Calculated properties

Formula  Symmetry  System  Theory  Remark  Result
amorphous In-Ga-Zn oxide (In:Ga:Zn = 2:1:3)  -  In atom (bonded to 3 O and 1 H; to 4 O without the defect; 1.88 Å from the defect) at an O vacancy holding one H (charge +1; as H on metal; the missing O was bonded to 2 In and 2 Zn; nearest metals Zn at 2.0 Å, In at 2.1 Å, In at 2.4 Å, Zn at 2.5 Å and Zn at 3.5 Å)  r2SCAN  not checked against measurements; a learned potential made the glass; without the cell's charged background, about 0.2 eV higher per unit of positive charge; with the core hole its sign may differ  In 1s BE shift (initial state only) vs. mean In BE of the defect-free film 0.81 eV; initial-state contribution to the In 1s binding energy shift, referenced to the same atom with no defect present 0.53 eV
ordered Hf<sub>0.5</sub>Zr<sub>0.5</sub>O<sub>2</sub>  Pc, monoclinic  substitutional silicon impurity at the hafnium site, net spin 0 μB at charge 0 and 1 μB at charge -1, in a metastable form at charge 0  HSE06  the host also self-traps holes; such energies were too low in their lab check  vertical emission energy for radiative capture of a hole by the defect in charge state -1 2.74 eV